First-principles data

With DFT-r2SCAN, we obtain for a Zn atom (neighbours O at 1.91, 1.93 and 1.95 Å; nearest metal In at 2.92 Å; 2.03 Å from the defect) at an O vacancy (charge +1; the missing O was bonded to 1 In and 3 Zn; nearest metals Zn at 2.0 Å, In at 2.1 Å, Zn at 2.2 Å, Zn at 2.5 Å and Zn at 3.4 Å) in amorphous InGaZnO4 (remark: not checked against measurements; a learned potential made the glass; it may ionize in a larger cell; the isotropic part lacks core polarization; this form is never the stable one in HSE06) an isotropic HFCC of ⁶⁷Zn of 49.2 MHz, a smallest-magnitude principal component of the zinc-67 hyperfine interaction of 46.1 MHz, an intermediate-magnitude principal value of the ⁶⁷Zn hyperfine tensor of 48.0 MHz and a ⁶⁷Zn hyperfine tensor eigenvalue of greatest magnitude of 53.4 MHz.